r2SCAN+rVV10 gives a single W adatom on Ag(110) (remark: the adatom is metastable, as it's lower once it enters or rearranges the surface) a d(ad–Ag), shortest, most stable site of 2.74 Å, a vertical distance above the outermost atom of the clean surface, at the minimum-energy site of 1.27 Å, a net atomic charge from Bader analysis at the most stable site of 0.30 e and an adatom spin moment magnitude (Hirshfeld) at the preferred adsorption site of 3.93 Bohr magnetons.